Simulation summary

| Crystal | Symmetry | Functional | Result |
|---|---|---|---|
| monoclinic US2I2 | C2/m | HSE06 | calculated band gap 2.64 eV |
| rhombohedral Ga6Ge5 | R-3c | r2SCAN | volume 20.1 Å³ per atom |
| CoNi2Cu | R-3m | r2SCAN | field gradient Vzz (Co) 2.89 ×10²¹ V/m²; field gradient's asymmetry (Co) 0.00; quadrupole coupling size (Co) 29.4 MHz; highest NQR line (Co) 6.30 MHz; field gradient Vzz (Ni) -0.20 ×10²¹ V/m²; field gradient's asymmetry (Ni) 0.00 |
| monoclinic Cm4TiO4Se4 | C2/m | r2SCAN shifted to the HSE06 gap | refractive index at 589 nm (along b) 2.09; refractive index at 589 nm (along c) 2.68; refractive index at 589 nm (perpendicular to the bc plane) 2.77 |
| Rb2NbSCl5 | I4mm | r2SCAN+rVV10 | bulk over shear modulus 1.95; longitudinal sound speed 3.15 km/s; transverse sound speed 1.74 km/s; mean sound speed 1.94 km/s; Debye temperature 191 K; minimum lattice thermal conductivity 0.41 W/(m K) |
| orthorhombic NiUSe3 | Pnma | r2SCAN | electrons per atom (filled shells, Ni 3d) 8.8; band centre from the Fermi level (filled shells, Ni 3d) -1.73 eV; electrons per atom (filled shells, U 6d) 2.4; electrons per atom (filled shells, U 5f) 2.9; band centre from the Fermi level (filled shells, U 5f) -0.97 eV; electrons per atom (filled shells, Se 4p) 4.4 |
| hexagonal MgMn3Rh3P4 | P-6m2 | r2SCAN | states at the Fermi level per eV per atom of its element (Mn 3d) 0.49; states at the Fermi level per eV per atom of its element (Rh 4d) 0.51; states at the Fermi level per eV per atom of its element (P 3p) 0.28 |
| tetragonal La2Cu4Sn3Ge | P-4m2 | r2SCAN | volume 20.7 Å³ per atom |
| orthorhombic Y3PtN | Cmcm | r2SCAN | magnetisation 0.045 T; spin polarisation at Fermi level 41 % |
| Fe2MnGa | I4/mmm | r2SCAN | electrons per atom (filled shells, Ga 4p) 2.8; band centre from the Fermi level (filled shells, Ga 4p) -3.78 eV |
| tetragonal Ba2Sc2Sb2S | I4/mmm | r2SCAN+rVV10 | bulk modulus 45 GPa |
| tetragonal Ba2SrGaO | P4/mmm | r2SCAN+rVV10 | states at the Fermi level per eV per atom of its element (Ba 5d) 0.31; states at the Fermi level per eV per atom of its element (Sr 4d) 0.22; states at the Fermi level per eV per atom of its element (Ga 4s) 0.009; states at the Fermi level per eV per atom of its element (Ga 4p) 0.69; states at the Fermi level per eV per atom of its element (O 2p) 0.003 |
| monoclinic Ca3RhSn3 | C2/m | r2SCAN | mean Bader charge (Ca) 1.37 e; mean Bader charge (Rh) -1.26 e; mean Bader charge (Sn) -0.95 e |
| cubic VCrCoSi | F-43m | r2SCAN | formation energy -0.32 eV per atom |
| monoclinic SrAu2(SO4)4 | C2/m | r2SCAN | bulk over shear modulus 1.35; longitudinal sound speed 3.42 km/s; transverse sound speed 2.09 km/s; mean sound speed 2.30 km/s; Debye temperature 276 K; minimum lattice thermal conductivity 0.69 W/(m K) |
| Sr2Au2In | C2/c | r2SCAN | mean Bader charge (Sr) 1.36 e; mean Bader charge (Au) -1.19 e; mean Bader charge (In) -0.34 e |